Calculated properties

Compound & Symmetry & Theory & Result \\
\hline
AgKCs2F6 & Fm-3m, no. 225 & r2SCAN meta-GGA & band gap pressure coefficient 9.7 meV/GPa; calculated dE_g/d ln V -0.36 eV; calculated dE_g^dir/d ln V -0.36 eV; slope of ln(magnetic moment) vs. ln(volume) 0.05; hydrostatic bulk modulus 37.1 GPa \\
ZnBaOSe & P63mc, no. 186 & r2SCAN meta-GGA & conduction-band effective mass 0.24 m0 \\
Ba4NTe2 & I4/mmm & r2SCAN+rVV10 & calculated band gap in the presence of spin-orbit coupling 0.00 eV \\
NbTiCAs & P-6m2, no. 187 & r2SCAN meta-GGA & interband part of Im ε(ω) at a photon energy of 0.5 eV 56; interband part of Im ε(ω) at a photon energy of 0.75 eV 43; interband part of Im ε(ω) at a photon energy of 1 eV 39; interband part of Im ε(ω) at a photon energy of 1.25 eV 35; interband part of Im ε(ω) at a photon energy of 1.5 eV 31; interband part of Im ε(ω) at a photon energy of 2 eV 21 \\